Simulation summary

| crystal | space group | method | result |
|---|---|---|---|
| ZrNi₂O₅ | P2₁/c, no. 14 | r2SCAN+U | theoretical density 5.73 g/cm3; energy relative to the most stable decomposition products 141 meV per atom; Fermi-level density of states 0.08 per eV per atom |
| TaTiCuO₅ | P2₁/c, no. 14 | r2SCAN | theoretical density 5.68 g/cm3; cohesive energy 6.49 eV per atom |
| IrNi₆ | P6₃/m, no. 176 | r2SCAN | theoretical density 11.55 g/cm3; energy relative to the most stable decomposition products 33 meV per atom; cohesive energy 4.98 eV per atom; Fermi-level density of states 1.08 per eV per atom |
| Ga2NbO5 | P-1 | r2SCAN | theoretical density 5.57 g/cm3; energy relative to the most stable decomposition products 38 meV per atom; cohesive energy 5.62 eV per atom |